Crystal & Space group & System & Functional & Remark & Result \\
\hline
rock salt thallium monobromide & - & ε_[001] = +1.2%, uniaxial & DFT-PBE & - & energy relative to the unstrained cell 0.518 meV/atom; uniaxial stress, positive in tension 0.350 GPa \\
rhombohedral SnSiGe2 & R3m & biaxially strained by +3% in the (0001) plane & DFT-PBEsol & - & density of states within about 0.2 eV of the Fermi level 0.067 states/eV per atom; energy relative to the unstrained cell 18.62 meV/atom; mean in-plane stress, positive in tension 3.778 GPa \\
FePt2Ni & P4/mmm & +1% biaxial strain in the (110) plane & DFT-PBEsol & - & net magnetic moment 1.20 μB/atom \\
Sr2ZrRuO6 & I4/m & at 1.5 GPa & DFT-PBEsol & - & volume 12.7 Å³/atom \\
orthorhombic SnGeO4 & Pmn2_1 & ε_[100] = -1%, uniaxial & DFT-PBEsol & - & hole mass (harmonic mean over directions) 1.420 m_e; energy relative to the unstrained cell 1.180 meV/atom; uniaxial stress, positive in tension -3.283 GPa \\
trigonal Si7C & P3m1 & ε_[11-20] = +0.8%, uniaxial & DFT-PBE & - & volume 18.0 Å³/atom \\
orthorhombic NiCo2Fe3 & Cmmm & +2% (001) biaxial strain, out-of-plane dimension fixed & DFT-PBE & - & density of states within about 0.2 eV of the Fermi level 1.056 states/eV per atom; spin polarisation near the Fermi level -73.19 %; largest spin moment on one atom 2.809 μB; mean in-plane stress, positive in tension 6.702 GPa \\
rock salt lithium hydride & - & [110]–[001] shear strain: +5.4% & DFT-PBEsol & - & calculated band gap 2.71 eV \\
orthorhombic NiPdCoMn & Pmm2 & - & DFT (r2SCAN) & - & density of states within about 0.2 eV of the Fermi level 0.498 states/eV per atom; mean Fermi velocity 4.561 10⁵ m/s; spin polarisation near the Fermi level -42.93 %; largest spin moment on one atom 3.850 μB \\
orthorhombic Mo2WTaS8 & Pmm2 & ε_[001] = -0.8%, uniaxial & PBE+D3(BJ) & - & longest distance from S to its first shell of neighbours 2.435 Å; mean transverse strain 0.132 % \\
monoclinic Al5InPAs5 & Cm & - & r2SCAN+D4 & doubtful & hole mass (harmonic mean over directions) 0.290 m_e \\
InSc3O6 & Cm & - & SevenNet-l3i5 (machine-learned potential) & - & lowest optical phonon at the zone centre (negative if imaginary) 65.02 cm⁻¹ \\